## c-boron nitride, substitutional Mn on the B site (Mn<sub>B</sub>), q = 0, S = 2, ~D<sub>2d</sub>
r2SCAN on HSE06 geometries results
remark: the ground state is unsure
total boron spin population: 0.21 electrons
total manganese spin population: 3.42 electrons
total nitrogen spin population: 0.38 electrons